Simulation summary

| Formula | Space group | System | Theory | Remark | Mean atomic volume [Å³/atom] |
|---|---|---|---|---|---|
| AgIn | P$\bar{6}$m2 | - | PET-OMat-S (machine-learned potential) | - | 21 |
| Ni$_3$Cu$_3$Sn$_2$ | Pmm2 | +3.6% axial strain in the [001] direction | SevenNet-0 (machine-learned potential) | - | 14 |
| monoclinic CoGe | - | - | DFT (LDA) | - | 12 |
| Hg$_2$ZnTe$_3$ | Imm2 | (010) in-plane biaxial strain of +0.75% | PET-OMAD-S+D3(BJ) (machine-learned potential) | - | 31 |
| Nb$_2$VN$_3$ | Immm | external pressure of 4.5 GPa | DFT (r2SCAN) | doubtful | 10 |
| CdNiO$_2$ | Pmmm | - | LAK | - | 12 |
| SnSiSe4 | F-43m | - | DFT-PBE | - | 64 |
| Y$_2$CoSb$_2$ | P6$_3$/mmc | - | DFT-PBE | - | 24 |
| In$_2$AlP$_2$As | P3m1 | - | optB88-vdW | - | 26 |
| SnSSe | C2/m | - | PBE+D3(BJ) | - | 24 |
| Hf$_3$Pd | P6$_3$/mmc | external pressure of 5 GPa | PET-MAD-S 1.6 (machine-learned potential) | - | 19 |
| MoZrV2Si4 | Pmm2 | - | PET-OMat-S (machine-learned potential) | - | 15 |